Computed values

According to DFT-r2SCAN, W substituting for Mo in Nb2MoCu in P4/mmm (1 in 8) has a density of states within about 0.4 eV of the Fermi energy of 0.734 states/eV per atom.